Simulation summary

formula, case, theory, remark, "E_slab+ads − E_slab − E_ads,free [eV]"
graphite(0001) surface with ZrCl4 adsorbed, "adsorbed as the whole molecule, 0.77 per square nanometre", rev-vdW-DF2//r2SCAN+rVV10, not checked against measurements, -0.44